Simulation summary

With r²SCAN, we obtain for tetragonal palladium tin telluride (Pd6SnTe2) (I4mm, tetragonal) a mean Bader charge on palladium atoms of -0.20 e, a mean Bader charge on tin atoms of 0.87 e and a mean Bader charge on tellurium atoms of 0.18 e.

With r²SCAN, we obtain for TiTa6Sn (Amm2) a mean Bader charge on titanium atoms of 1.01 e, a mean Bader charge on tantalum atoms of -0.01 e and a mean Bader charge on tin atoms of -0.92 e.

With r²SCAN, we obtain for rhombohedral calcium gold antimonide (Ca3Au8Sb) (R3m, rhombohedral) a mean Bader charge on calcium atoms of 1.45 e, a mean Bader charge on gold atoms of -0.51 e and a mean Bader charge on antimony atoms of -0.25 e.

Calculations on LiLa2MoO6 (P21/c) with r²SCAN+U yield a mean Bader charge on lithium atoms of 0.91 e, a mean Bader charge on lanthanum atoms of 2.16 e, a mean Bader charge on molybdenum atoms of 2.59 e and a mean Bader charge on oxygen atoms of -1.30 e.

Calculations on triclinic copper zinc silicide (Cu8Zn3Si) (P1, triclinic) with r²SCAN yield a mean Bader charge on copper atoms of -0.08 e, a mean Bader charge on zinc atoms of 0.22 e and a mean Bader charge on silicon atoms of -0.02 e.

With r²SCAN, we obtain for orthorhombic intermetallic NbPtAu (Cmcm, orthorhombic) a mean Bader charge on niobium atoms of 1.18 e, a mean Bader charge on platinum atoms of -0.92 e and a mean Bader charge on gold atoms of -0.27 e.

With r²SCAN, we obtain for orthorhombic intermetallic YCoAl4 (Cmcm, orthorhombic) a mean Bader charge on yttrium atoms of 1.53 e, a mean Bader charge on cobalt atoms of -3.94 e and a mean Bader charge on aluminum atoms of 0.60 e.

Calculations on HfNiRhCu (Pmmm) with r²SCAN yield a mean Bader charge on hafnium atoms of 1.67 e, a mean Bader charge on nickel atoms of -0.47 e, a mean Bader charge on rhodium atoms of -0.96 e and a mean Bader charge on copper atoms of -0.24 e.